| compound | system | theory | remark | result |
|---|---|---|---|---|
| bare TiN(100) | reaction Mo(CO)6 → Mo(CO)5* + CO* at a full inhibitor layer of ethanol (bound by EtOH → C2H5O* + ½ H2; 6.7 per nm²), less one molecule per cell,, 1.78 nm² cell | r2SCAN+rVV10 | - | r‡(Mo–C) for the reacting atoms 2.49 Å; r‡(C–Ti) for the reacting atoms 2.64 Å |
| clean tungsten (110) surface | reaction Mo(CO)6 → Mo(CO)5* + CO* at a full inhibitor layer of (dimethylamino)dimethyl(octyl)silane (bound by SiMe2(nOct)(NMe2) → SiC11H26N* + CH3*; 1.3 per nm²), 1.48 nm² supercell | r2SCAN+rVV10 | the inhibitors move aside, over an unknown barrier | r‡(Mo–C) for the reacting atoms 3.02 Å; r‡(Mo–W) for the reacting atoms 3.01 Å; r‡(C–W) for the reacting atoms 2.16 Å |